Crystal; Space group; System; experiment; Functional; Result
Zr3CoNi2Al3; P-62m; (10-10) surface, 11.7 Å film; -; PBEsol; density of states N(E) averaged over approximately EF ± 0.2 eV 0.822 states/eV per atom
NiC4N2H8O4; C2/m; 2D sheet, 1 layer; -; r2SCAN; me* 3.95 m_0
FeRh4ZnIn2; P4/mmm; -; -; HSE06; formation energy -0.63 eV/atom
Sb6SeTe8; -; 2D sheet; -; LAK; "computed largest Eg near the Fermi energy 0.845 eV; computed HOMO-LUMO gap 0.845 eV"
MgLaGa2Al; I-4m2; neutral Mg-on-Ga antisite defect (Mg_Ga), 25-atom cell; -; optB86b-vdW; density of states N(E) averaged over approximately EF ± 0.4 eV 0.413 states/eV per atom
VWSn (110); I4/mmm; 4.5 Å film; -; PBEsol; "nearest-neighbor distance averaged over all atoms 2.561 Å; slab thickness between the outermost nuclei 2.599 Å; minimum interatomic distance 2.440 Å"
RbCdBiBr5Cl; P1; -; -; r2SCAN; energy relative to the composition-weighted average of RbCdBiBr6 and RbCdBiCl6 in their P312 forms -0.479 meV per atom
Nb4N3; Fmmm; -; NbN0.75 (alloy, γ, I4/mmm): density 8.32 g/cm³ (pycnometric); PBEsol; "c-axis length 8.589 Å; crystal density 8.412 g/cm^3; nearest-neighbor distance averaged over all atoms 2.156 Å; average distance between Nb and its 4 nearest neighbours 2.171 Å"